Computed values

r2SCAN on HSE06 geometries predicts that P on Si's site next to P on Si's site in beta-Si3N4 [P63/m] (charge +1, spin 1/2, about C1 symmetry, nucleus: Si with 4 N at 1.72 to 1.75 Å, 5.99 Å from the atom with the most spin) (remark: this charge is never the stable one; the isotropic part lacks core polarization) has an A<sub>iso</sub>(²⁹Si) of -26.4 MHz and an anisotropic ²⁹Si hyperfine constant b (A∥ = a + 2b) of -1.56 MHz. r2SCAN+rVV10 predicts that substitutional Zr on the Al site at the 180° domain wall lying in the (10-10) plane of wurtzite AlN (zigzag IDB* wall, defect charge q = +1, A<sub>wall</sub> = 185 Å² per defect) (remark: not checked against measurements; uncorrected for its images' field, which can attract the wall) has a trapping energy of the defect at the domain wall, positive if attractive of 0.037 eV and an absolute energy difference between the two domains of 0.000 eV. rev-vdW-DF2 predicts that the cyclic adsorbate CH(SiH<sub>3</sub>)CHCHCHCH on the Si termination of TiSi(210) (lattice constants a > c > b) (remark: this method missed its lab check on binding energies) has a harmonic ΔG<sub>ads</sub> at 200 °C, 10 Pa of -0.30 eV, a harmonic ΔG<sub>ads</sub> at 300 °C, 10 Pa of -0.01 eV and a harmonic ΔG<sub>ads</sub> at 400 °C, 10 Pa of 0.29 eV. RPBE//rev-vdW-DF2 gives the nickel monosilicide(102) surface [Pnma] (outer planes as cut: Ni/Ni/Si/Ni at depths of 0.0/0.6/1.2/1.3 Å, axes: 5.2 × 3.4 × 5.6 Å) (remark: not checked against measurements) a vacuum work function of 3.97 eV. In experiments on NiSi (Pnma), the work function is 4.7 eV. CCSD(T)//ωB97X-D3(BJ) predicts that gaseous BH3(PH3) (name: trihydrido(phosphine)boron) (remark: not checked against measurements; the ion is at best metastable; a dipole-bound anion wouldn't show in this basis) has an adiabatic electron affinity (AEA) with the anion as a loose complex of fragments of -0.26 eV. r2SCAN meta-GGA predicts that an O atom (bonded to 4 In; 3.94 Å from the defect) at interstitial H (charge -1; as H on metal; nearest metals In at 1.9 Å, In at 2.3 Å, In at 2.9 Å, Ga at 3.1 Å and Ga at 3.4 Å) in amorphous In-Ga-Zn oxide (In:Ga:Zn = 10:1:1) (remark: not checked against measurements; a learned potential made the glass; usually not the lowest form at this charge; without the cell's charged background, about 0.2 eV higher per unit of positive charge; with the core hole its sign may differ) has an O 1s BE shift (initial state only) vs. mean O BE of the defect-free film of -0.02 eV and an initial-state contribution to the O 1s binding energy shift, referenced to the same atom with no defect present of -0.03 eV. r2SCAN + spin-orbit coupling + Boltzmann transport with a constant relaxation time gives NiAs-type platinum monobismuthide (r2SCAN-optimized geometry) (remark: the same calculation in r2SCAN missed its lab check on Hall coefficients for a constant mean free path) an ordinary R<sub>H</sub> at 295 K (H ∥ a, low-field limit, negative if electron-like) of -0.752 ×10⁻¹⁰ m³/C, an ordinary Hall resistivity per unit field ρ<sub>H</sub>/B at 295 K for weak B along c (negative for electron-like conduction) of -1.50 ×10⁻¹⁰ m³/C and a direction-averaged ordinary low-field Hall coefficient R<sub>H</sub> at 295 K (negative for electrons) of -1.00 ×10⁻¹⁰ m³/C. r2SCAN on r2SCAN+rVV10 geometries predicts that intact adsorbed SiMe3(NMe2) on pristine GaAs(110) (adsorbate coverage of 0.74 per nm²) has a change in the vacuum energy level from the adsorbate-free to the adsorbate-covered surface of -1.01 eV. DFT-LDA predicts that Hf<sub>0.5</sub>Zr<sub>0.5</sub>O<sub>2</sub>:Ti (Pca2₁, Ti on 6.25% of cation sites) ((001) thin film, in-plane biaxial strain -3%, one Hf<sub>15</sub>Zr<sub>15</sub>Ti<sub>2</sub>O<sub>64</sub> quasirandom supercell, homogeneous ferroelectric switching along the Pbcm path in which O²⁻ penetrates the cation planes) (remark: the same calculation in r2SCAN+rVV10 missed its lab check; real films switch at far lower fields) has an intrinsic coercive field for forward switching, from the steepest slope of the energy path of 20.3 MV/cm and an intrinsic E<sub>c</sub> from the steepest slope of the path (backward) of 17.2 MV/cm. r2SCAN ΔSCF on HSE06 geometries predicts that an O atom (bonded to 1 Si at 1.67 Å and 1 Hf at 1.92 Å with an angle of 137°; bonded to the added Hf; 2.4 Å into the amorphous SiO2 from the interface) at interstitial Hf (charge -2; 1.1 Å into the amorphous SiO2 from the interface) in a stack of monoclinic HfO2(001) on amorphous SiO2 (remark: atoms' shifts narrowly missed their lab check; one small model of the interface; includes a wider rearrangement of the stack; atoms move off their sites) has an O 1s core-level shift relative to the same atom in the defect-free structure of -3.13 eV. scalar-relativistic r2SCAN gives an isolated Al⁰–La⁰ atom pair (Φ = V/V<sub>C</sub>, with V<sub>C</sub> the bare-nucleus Coulomb repulsion, lowest electronic state found) (remark: not checked against measurements) an interatomic screening function at 0.25 Å separation of 0.181, an interatomic screening function at 0.3 Å separation of 0.144, an interatomic screening function at 0.35 Å separation of 0.115, an interatomic screening function at 0.4 Å separation of 0.0919, an interatomic screening function at 0.45 Å separation of 0.0745 and an interatomic screening function at 0.5 Å separation of 0.0617. r2SCAN+rVV10 predicts that the reaction Si-H* + MoOCl4 → Si-Cl* + MoHOCl3 on α-cristobalite SiO2(101) with 4.9 Si-H per nm² (1.63 nm² cell) has a length of the new Si-Cl bond in the product of 2.03 Å.